Calculated properties

Calculations on Hf3Si8TaTi4 (Pm) with PBEsol yield a formation energy from the elements of -0.82 eV atom⁻¹.
With r2SCAN, we obtain for AgCu2In (Pm) a formation energy from the elements of 0.03 eV atom⁻¹.
Calculations on ZnPbO2 (P4mm) with LDA (remark: doubtful: it relaxed to a cell whose proportions differ from the given one's by over 8%) yield a formation energy from the elements of -1.28 eV atom⁻¹.
With PBE, we obtain for Bi3Sc2Tl (P-6m2) a formation energy from the elements of -0.28 eV atom⁻¹.
Calculations on Au3Co3Mn2 (P-4m2) with PW91 (remark: doubtful: it includes the strain energy of another functional's geometry) yield a formation energy from the elements of 0.12 eV atom⁻¹.
Calculations on delafossite AgAlO2 (R-3m) with MACE-MPA-0 (machine-learned potential) yield a formation energy from the elements of -2.09 eV atom⁻¹.
Calculations on N4Sc3Zr (Pm-3m) with PBEsol yield a formation energy from the elements of -2.09 eV atom⁻¹.
With vdW-DF-C09, we obtain for silica (I4_1/amd) (remark: doubtful: it includes the strain energy of another functional's geometry) a formation energy from the elements of -2.77 eV atom⁻¹. As measured, SiO2 (quartz α) has a formation enthalpy of -910.9 kJ/mol.